cinnabar-type mercuric telluride, -1.5% [11̄00] uniaxial strain by GGA-PBEsol → mean transverse strain ε_trans 0.501 %
Sr₂Hg₄CdIn (space group R3̄m), +1.6% [11̄00] uniaxial strain by GGA-PBEsol → mean transverse strain ε_trans -0.573 %
beta-tridymite silicon dioxide, -1% [11̄00] uniaxial strain by GGA-PBEsol → mean transverse strain ε_trans 0.334 %
GeScInSe₄ (space group I4̄m2), -2% [001] uniaxial strain by GGA-PBEsol → mean transverse strain ε_trans 0.323 %
HfMn₆Sn₆ (space group P6/mmm), +1.5% [0001] uniaxial strain by GGA-PBEsol → mean transverse strain ε_trans -0.245 %
TaNbC2 (space group P-6), +2.25% uniaxial strain along [0001] by GGA-PBE → mean transverse strain ε_trans -0.834 %
AlGaN₂ (space group P3m1), -1.5% [11̄00] uniaxial strain by GGA-PBE → mean transverse strain ε_trans 0.361 %
HfSn₃S₈ (space group R3̄m), -1.5% [11̄00] uniaxial strain by GGA-PBE → mean transverse strain ε_trans 0.356 %
MgLa₂O₄ (space group I4/mmm), +0.8% [110] uniaxial strain by GGA-PBE → mean transverse strain ε_trans -0.196 %
CdSc₂Te₄ (space group I4̄), -4.5% [001] uniaxial strain by r²SCAN → mean transverse strain ε_trans 1.828 %
Ba₂HfZrO₆ (space group P4/mmm), +1.5% [001] uniaxial strain by GGA-PBEsol → mean transverse strain ε_trans -0.294 %
RhCuAl₄ (space group I422), +1% [110] uniaxial strain by GGA-PBE → mean transverse strain ε_trans -0.313 %
AlCu (space group P6̄m2), -1% [11̄00] uniaxial strain by GGA-PBEsol → mean transverse strain ε_trans 0.393 %
thallium tetrafluoroaluminate (TlAlF₄) (space group P4/mmm), -1.5% [001] uniaxial strain by GGA-PBEsol → mean transverse strain ε_trans 0.245 %
W4MoN5 (space group P-6m2), -1% uniaxial strain along [0001] by r²SCAN → mean transverse strain ε_trans 0.324 %
GdCuSn (space group P6₃mc), -1% [11̄00] uniaxial strain by GGA-PBE → mean transverse strain ε_trans 0.303 %